At the r²SCAN level, an O atom (bonded to 1 Ga and 3 Zn at 1.84 to 2.32 Å) in Ga-Zn-O in the amorphous phase (Ga:Zn at. ratio 1:1) (defect-free, quenched sample 4) (remark: such values missed their lab check; a learned potential made the glass) shows a C_Q(¹⁷O) of 3.71 MHz and an electric field gradient asymmetry parameter of 0.57.
According to binary-encounter-Bethe (BEB) theory on Hartree-Fock orbitals with an ωB97M-V threshold, gaseous Te(OH)(OtBu) (name: (tert-butoxo)(hydroxo)tellurium) (remark: not checked against measurements) has a ⟨σ_ion v⟩ for Maxwellian electrons at kT_e = 2 eV of 6.8e-16 m³/s, a ⟨σ_ion v⟩ for Maxwellian electrons at kT_e = 3 eV of 4.3e-15 m³/s, a ⟨σ_ion v⟩ for Maxwellian electrons at kT_e = 5 eV of 2.5e-14 m³/s and a ⟨σ_ion v⟩ for Maxwellian electrons at kT_e = 10 eV of 1.2e-13 m³/s.
According to r²SCAN+rVV10, the reaction O-H* + O-Ta(NMe2)4* → (O)2Ta(NMe2)3* + HNMe2 (later ligand exchange; following O-H* + Ta(NMe2)5 → O-Ta(NMe2)4* + HNMe2; the grafted Ta is bonded to two O and one OH of the surface) on hydroxylated m-HfO2(001) slab carrying 7.6 bridging OH groups per square nanometre (1.06 nm² cell) has a ΔE_ZPE for the activation barrier of -0.13 eV.
According to HSE06 on r²SCAN geometries, an In atom (neighbours O at 2.10, 2.11, 2.11, 2.15 and 2.21 Å; nearest metal Ga at 3.04 Å; 4.73 Å from the defect) at an O vacancy holding one H (charge 0; as H on metal; the missing O was bonded to 1 In and 2 Ga; nearest metals Ga at 1.7 Å, In at 2.2 Å, Ga at 2.8 Å, Ga at 2.8 Å and Ga at 3.3 Å) in amorphous In-Ga-Zn oxide (In:Ga:Zn = 1:3:2) (remark: a learned potential made the glass; this form is never the stable one in HSE06) has a N_s↑ − N_s↓ in the atom's PAW sphere of 0.002 electrons, a p-orbital spin population in the atom's PAW sphere of 0.000 electrons and a spin-up minus spin-down d occupation in the atom's PAW sphere of 0.000 electrons.
According to ωB97M-V//ωB97X-D3(BJ), the product complex of the gas-phase ligand exchange V(N(CH3)2)4 + AlH3 → VH(N(CH3)2)3 + AlH2(N(CH3)2) (doublet) (remark: not checked against measurements) has a ΔH(298 K) relative to separated reactants of -145.6 kJ/mol.
At the rev-vdW-DF2 level, an antiparallel bilayer of GaSe-type AlS on HfS2 sliding from AbC AccA to AbC BaaB stacking (sites lettered from the bottom, anions in capitals, strained to a common lattice) (remark: not checked against measurements) shows an a-axis lattice constant of 3.590 Å, a change in the electrostatic potential jump, upper minus lower vacuum of -49.1 mV, a switchable out-of-plane polarization P_2D (half the absolute change in dipole per area) of 0.217 pC/m and an interlayer shear strength (τ_max) starting from AbC AccA stacking of 358 MPa.
According to binary-encounter-Bethe (BEB) theory on G0W0 levels//ωB97X-D3(BJ), gaseous SiHFCl (name: chlorofluorosilyl radical) (remark: this method missed its lab check) has a peak electron-impact total ionization cross section (TICS) of 7.61 Å².
According to r²SCAN, an O atom (bonded to 3 Ga; 2.78 Å from the defect) at an O vacancy (charge 0; the missing O was bonded to 3 Ga; nearest metals Ga at 1.4 Å, Ga at 1.6 Å, Ga at 2.3 Å, Ga at 3.1 Å and Ga at 3.6 Å) in amorphous Ga2O3 (remark: such values missed their lab check; a learned potential made the glass) has a C_Q(¹⁷O) of 4.91 MHz and an electric field gradient asymmetry parameter of 0.80.
According to r²SCAN ΔSCF, the vacancy-vacancy pair (VO–VHf) in hafnium silicate (I41/amd, #141) (charge 0, atom: O with 1 O at 1.49 Å, 1 Si at 1.71 Å and 1 Hf at 2.37 Å, 2.3 Å from the defect) (remark: such values missed their lab check) has an initial-state contribution to the O 1s core-level shift relative to the perfect crystal of 2.45 eV.
At the optB86b-vdW on r²SCAN geometries level, cobalt diffusion by exchange with a vacancy in Al1 Sc1 (Pm-3m, #221) (on Sc's site, paired with a vacancy of Sc) (remark: not checked against measurements; the whole cell distorts, so it may depend on the cell's size; may not be converged with the cell's size) shows a solute–vacancy binding enthalpy at 0 K (positive when the pair is bound) of 0.12 eV.
According to HSE06, interstitial O near the interface of SiO2 on the polar faces of 4H-SiC (4.9 Å into the 4H-SiC from interface 2, the C face, (000-1), of 4H-SiC against SiO2, bonded to 1 C + 2 Si at charge +2, bonded to 3 Si at charge -2) (remark: one site in one model; one charge is only metastable; this method missed its lab check) has a (+2/+1) charge transition level above the VBM of 4H-SiC of -0.27 eV, a +2/+1 ionization level below the CBM of 4H-SiC of 3.40 eV, a (+2/+1) charge transition level above the VBM of amorphous SiO2 of 2.16 eV, a (+2/+1) charge transition level below the CBM of amorphous SiO2 of 5.31 eV, a (0/-1) charge transition level above the VBM of 4H-SiC of 3.43 eV and a 0/-1 ionization level below the CBM of 4H-SiC of -0.29 eV.
According to HSE06 on r²SCAN geometries, an O atom (bonded to 1 In and 2 Ga; 3.55 Å from the defect) at interstitial H (charge -1; as H on metal; nearest metals Ga at 1.5 Å, In at 2.7 Å, Ga at 2.8 Å, Ga at 3.5 Å and Ga at 3.6 Å) in In-Ga-O in the amorphous phase (In:Ga at. ratio 1:2) (remark: such values missed their lab check; a learned potential made the glass; usually not the lowest form at this charge; includes a lasting rearrangement of the glass) has a C_Q(¹⁷O) of 5.15 MHz.
According to r²SCAN, S_Mo substitutional defect at the coincidence-site interface of tetragonal-phase MoSi2(110) and N-terminated WC-structured TaN(0001) (substituting on the most compressed Mo site, one solute atom per 0.71 nm², matched at 4:9 surface cells, rotated by 0.1°, TaN strained by 2.8% and 2.5%) (remark: not checked against measurements; an idealized interface, with no sites tried inside the TaN) has a segregation energy relative to a substitutional site in bulk MoSi2 (negative = favorable segregation) of -4.66 eV.
At the r²SCAN level, P on Si's site next to interstitial O in β-Si3N4 (P63/m) (charge 0, Cs symmetry, local vibrational mode: the highest of 3, mainly a stretch of P-O) shows a harmonic ¹⁶O → ¹⁸O isotope shift for the defect O atom of -39.5 cm⁻¹.
According to HSE06, a scandium-for-silicon substitution (ScSi) in beta-silicon carbide (3C polytype, charge 0, spin 1/2, about C3v symmetry, nucleus: Si with 4 C at 1.88 to 1.89 Å, 3.3 Å from the atom with the most spin, mean of 3 alike) has a site spin magnetisation (Voronoi-cell integration) of -0.001 electrons and a p-orbital spin population in the atom's PAW sphere of -0.001 electrons.
According to PBEsol, the band of the symmetric Mo-Cl stretch of Cl bonded to Mo (mixed with the skeletal bend at Mo bonded to two Cl and three O; torsion of OH bonded to Si; one mode per cell) at the reacting site after the step O-MoOCl3* + H2O → O-MoOCl2(OH)* + HCl (earlier: MoOCl4 binds at O-H and loses Cl as HCl) on hydroxylated α-cristobalite SiO2(101) (single silanols, 4.9 OH/nm²) (1.6 nm² cell) (remark: such values missed their lab check in r2SCAN+rVV10; the product may have lower forms; less sure, as it couples to atoms that were held) has a harmonic frequency of 357 cm⁻¹.
According to harmonic transition-state theory on RPBE//rev-vdW-DF2, the reaction SiN(C(CH3)(NCH(CH3)2))(CH(CH3)2)* → iPr-amd* + Si* on Ni/Si-terminated NiSi(010) (axes b < a < c) (iPr-amd: N,N'-diisopropylacetamidinate) (remark: the surface itself rearranges; may include a sideways shift of the top layer, which this method favours) has a decadic logarithm of the forward rate coefficient in s⁻¹ at 200 °C of 5.3, a decadic logarithm of the forward rate coefficient in s⁻¹ at 300 °C of 6.5 and a decadic logarithm of the forward rate coefficient in s⁻¹ at 400 °C of 7.3.
At the r²SCAN+rVV10 level, a bilayer of SnSSe (S-Sn-Se from the bottom) on ZrS2 sliding from AbC AbC to AbC BcA stacking (sites lettered from the bottom, anions in capitals, strained to a common lattice) (remark: not checked against measurements) shows an a-axis lattice constant of 3.706 Å, a biaxial strain in the ZrS2 layer of 0.79 %, an ε_biax of the SnSSe (S-Sn-Se from the bottom) layer of -0.81 %, a magnitude of the dipole-induced potential step across an isolated SnSSe layer on this lattice of 0.303 V, a change in the electrostatic potential jump, upper minus lower vacuum of -13.2 mV and a switchable out-of-plane polarization P_2D (half the absolute change in dipole per area) of 0.058 pC/m.
At the r²SCAN level, an O atom (bonded to 1 In and 2 Zn at 1.84 to 2.09 Å) in amorphous phase of In-Ga-Zn-O with 3:1:1 cation stoichiometry (defect-free, quenched sample 5) (remark: such values missed their lab check; a learned potential made the glass) shows a C_Q(¹⁷O) of 4.20 MHz and an electric field gradient asymmetry parameter of 0.42.
According to HSE06-D3(BJ)//r²SCAN+rVV10, the reaction GeH3CH3(g) → GeH2CH3* + H* (dissociative adsorption) at facing atoms of two dimer rows (bare Si and bare Si) on clean (001) surface of silicon with 2×1 periodicity (2.36 nm² cell) (remark: r2SCAN+rVV10 missed its lab check on barriers; a state with two lone dangling bonds may have a lower, spin-polarized form; the saddle may be that of another motion) has an activation barrier from the adsorbed state of 0.00 eV, a TS energy vs. separated reactants of -0.79 eV and an E_a,rev of 1.50 eV.
According to LAK on r²SCAN geometries, an O atom (bonded to 1 In and 3 Zn; 2.97 Å from the defect) at interstitial H (charge -1; as H on metal; nearest metals Zn at 1.6 Å, In at 1.9 Å, Zn at 2.4 Å, Zn at 3.1 Å and Zn at 3.4 Å) in In-Zn-O in the amorphous phase (In:Zn at. ratio 1:3) (remark: such values missed their lab check; a learned potential made the glass; usually not the lowest form at this charge) has a C_Q(¹⁷O) of -1.41 MHz.
At the HSE06 level, La on Zr's site next to interstitial H in monoclinic ZrO2 (P21/c) (charge -1, spin 1/2, about C1 symmetry, nucleus: O with 4 Zr at 2.14 to 2.26 Å, 2.19 Å from the atom with the most spin) (remark: this charge is never the stable one) shows a Fermi contact hyperfine coupling a_iso of ¹⁷O of -0.40 MHz, a ¹⁷O anisotropic hfi parameter (A∥ − a)/2 of -6.58 MHz, a ¹⁷O quadrupole coupling constant of -0.61 MHz, an asymmetry parameter η of 0.26, a site spin magnetisation (Voronoi-cell integration) of 0.076 electrons and a p-orbital spin population in the atom's PAW sphere of 0.018 electrons.
At the ωB97M-V with measured sublimation enthalpies level, the reaction Ru(CH2CHCHCH2)(PhEt)(g) + 4 CH3CH(CH3)OH(g) → Ru(s) + 4 CH3C(CH3)O(g) + 6 C2H4(g) (PhEt: ethylbenzene) (remark: this method missed its lab check) shows a Δ_rH(298 K) of 3.10 eV.
According to r²SCAN ΔSCF, an O atom (of a hydroxyl; neighbours In at 2.23 Å (which has 5 O), In at 2.25 Å (5 O), In at 2.29 Å (6 O); H at 0.993 Å; 0.99 Å from the defect) at interstitial H (charge +1; as a hydroxyl; nearest metals Zn at 2.3 Å, In at 2.6 Å, In at 2.7 Å, In at 2.8 Å and In at 3.0 Å) in In-Zn-O in the amorphous phase (In:Zn at. ratio 2:1) (remark: a learned potential made the glass; without the cell's charged background, about 0.2 eV higher per unit of positive charge) has a ΔBE(O 1s) relative to the O mean in the defect-free film of 1.34 eV.